DFT results

| Crystal | Symmetry | Theory | Cell volume per atom [Å^3/atom] |
|---|---|---|---|
| Sr3Rh3Cu8 | Immm | DFT (r2SCAN) | 18.5 |
| Ni14GeSi | P4/mmm | DFT (r2SCAN) | 10.7 |